Pb1 Se3 [P2₁/m] by G0W0@HSE06 with spin-orbit coupling -> E_inv (G0W0, negative for inverted bands) 0.95 eV, G₀W₀ margin of the topological class 0.95 eV
Sb4 Te3 [R3̄m] by G0W0@HSE06 with spin-orbit coupling -> E_inv (G0W0, negative for inverted bands) -0.99 eV
As2 Hg1 [I4₁22], start: HSE06 by G0W0@HSE06 with spin-orbit coupling -> E_inv (G0W0, negative for inverted bands) 0.19 eV
Sc2GeTe [R-3m] by G0W0@HSE06 with spin-orbit coupling -> E_inv (G0W0, negative for inverted bands) 0.53 eV, G₀W₀ margin of the topological class 0.53 eV